Simulation summary

PbMg2O3 in Immm by HSE -> calculated smallest direct gap 2.715 eV, hole mass (harmonic mean over directions) 0.453 m_e
InGa4Al2Sb7 in R3m, -4.5% biaxial strain in the (0001) plane, other dimensions held by GGA-PBEsol -> energy relative to the unstrained cell 52.67 meV/atom, mean in-plane stress, positive in tension -6.921 GPa
monoclinic Zn2HgMgTeSe3 in Cm, #8, Cm order with 67% unlike pairs by HSE12s -> calculated band gap 1.85 eV
TlAgCdS2 in P2/c by HSE -> volume 27.4 Å³/atom